DFT results

IrMnTiGe [F-43m, no. 216] | r2SCAN meta-GGA | bulk modulus: 239 GPa
HgAg2SiS2Te2 [Aem2, no. 39] | PET-OMat-S (machine-learned potential) | bulk modulus: 32 GPa
Cu2CdI4 [I-42m, no. 121] | MACE-MPA-0+D3(BJ) (machine-learned potential) | bulk modulus: 22 GPa
AgCuBa4Si6 [Fmm2, no. 42] | DFT (PBEsol) | bulk modulus: 58 GPa